Calculated properties

Y2PdGe2 in P4/mbm by r2SCAN meta-GGA => lattice constant a 6.873 Å, lattice constant c 4.367 Å